compound & symmetry & method & computed E$_{g}$ [eV] \\
\hline
MgZn3SeTe3 & P3m1 & hybrid DFT (HSE06) & 1.61 \\